First-principles data

scheelite-type calcium molybdenum oxide (#88)
functional: GGA-PBEsol
Voigt–Reuss–Hill shear modulus: 37.63 GPa
E_Hill: 97.95 GPa
stiffness matrix element C11: 144.8 GPa
stiffness matrix element C12: 64.10 GPa
stiffness matrix element C13: 49.75 GPa
stiffness matrix element C33: 127.2 GPa
experiment: shear modulus = 39.84 GPa (293 K, Hill average from single-crystal elastic constants), Young's modulus = 103 GPa, C11 = 144 GPa (single crystal, 293 K), C12 = 66.4 GPa (tetragonal, single crystal, 298 K), C13 = 46.6 GPa (tetragonal, single crystal, 298 K), C33 = 126 GPa (single crystal, 293 K)

MgHg3Se2Te2 (#35), neutral mercury self-interstitial, 32 atoms per supercell, pure elements as reference
functional: r²SCAN
remark: doubtful
ΔEf: 1.45 eV

Cu8Sn (#139), (100) face, slab thickness = 7.8 Å
functional: DFT-LDA
work function: 4.86 eV

Mg3PdCu (#63), neutral magnesium-on-copper antisite defect, calculated in a cell of 30 atoms
functional: GGA-PBEsol
electronic density of states near the Fermi level (within about 0.4 eV): 0.322 states/eV per atom

HfVO4 (#14)
functional: r²SCAN
E_f: -3.12 eV atom⁻¹

HfFeIrGa (#216), (110) face, slab thickness = 4.3 Å
functional: MS0
electronic density of states near the Fermi level (within about 0.2 eV): 0.665 states/eV per atom
near-EF spin polarization: -36.32 %
maximum site-projected spin moment: 2.328 μB

LaCu2GaGe (I4mm), Au substituting for Ga, 1 in 5
functional: rev-vdW-DF2
electronic density of states near the Fermi level (within about 0.4 eV): 0.429 states/eV per atom

InAl2As3 (#31), (100) face, slab thickness = 8.2 Å
functional: r²SCAN
VBM depth below vacuum: 5.52 eV